crystal & system & theory & remark & result \\
\hline
a 2-atom Ta cluster on bare RuAl(110) & lowest flat-lying form & PBEsol & - & smallest Ta-Ta separation within the cluster 3.21 angstrom; nearest-neighbor distance to a surface Ru atom 2.27 angstrom; q$_{B}$(cluster) 0.49 e; cluster net spin magnetic moment from Hirshfeld analysis 0.0 μ_B; adhesion energy of the cluster to the support, without cluster relaxation energy (positive = attractive) 13.61 eV \\
a 5-atom Ta cluster on bare ZrN(100) & lowest heaped or upright form & r2SCAN+rVV10 & the program warned about an electronic state & smallest Ta-Ta separation within the cluster 2.62 angstrom; nearest-neighbor distance to a surface N atom 2.06 angstrom; q$_{B}$(cluster) 0.31 e; cluster net spin magnetic moment from Hirshfeld analysis 2.0 μ_B; adhesion energy of the cluster to the support, without cluster relaxation energy (positive = attractive) 12.19 eV \\